Calculated properties

## monoclinic NbTa₅ (space group P2/m)
PET-MAD-S 1.6 (machine-learned potential) results
lowest optical phonon frequency at Γ (imaginary shown as negative): 62.13 1/cm

## rhombohedral ordered InP₀.₂Sb₀.₈ (space group R3m)
PET-OMat-S (machine-learned potential) results
lowest optical phonon frequency at Γ (imaginary shown as negative): 20.01 1/cm

## ordered In₀.₅Ga₀.₅Se, 2D sheet, in-plane ε_xx = ε_yy = +1.2%
DFT (PBEsol) results
lowest optical phonon frequency at Γ (imaginary shown as negative): 43.78 1/cm

## monoclinic GeIn₂O₇Sn (space group Cm)
DFT (PBE) results
lowest optical phonon frequency at Γ (imaginary shown as negative): 76.73 1/cm

## tetragonal ordered Sc₀.₅Al₀.₅N (space group P4/mmm)
SevenNet-l3i5 (machine-learned potential) results
lowest optical phonon frequency at Γ (imaginary shown as negative): 31.85 1/cm

## cubic calcium zirconium trioxide (space group Pm3̄m), at p = 4.5 GPa
PET-OMat-S (machine-learned potential) results
lowest optical phonon frequency at Γ (imaginary shown as negative): -170.6 1/cm

## tetragonal Al₃As₂P (space group I4̄m2), +3.6% axial strain along [001] at fixed cross-section
DFT (PBE) results
lowest optical phonon frequency at Γ (imaginary shown as negative): 94.47 1/cm
mean clamped-ion dielectric constant: 9.310

## Ag2InSn (space group Cmmm)
DFT (PBE) results
lowest optical phonon frequency at Γ (imaginary shown as negative): 26.54 1/cm

## KSbHf2O6 (space group I-42m)
MACE-MPA-0 (machine-learned potential) results
lowest optical phonon frequency at Γ (imaginary shown as negative): -145.6 1/cm

## cubic AlInPt (space group F4̄3m), (001) plane strained biaxially by +3.6%
DFT (PBEsol) results
lowest optical phonon frequency at Γ (imaginary shown as negative): 147.1 1/cm

## RuMoN2 (space group P3m1)
PET-OMat-S (machine-learned potential) results
lowest optical phonon frequency at Γ (imaginary shown as negative): 80.63 1/cm

## tetragonal AsBiCaMn (space group I4/mmm)
PET-OMat-S (machine-learned potential) results
lowest optical phonon frequency at Γ (imaginary shown as negative): 39.68 1/cm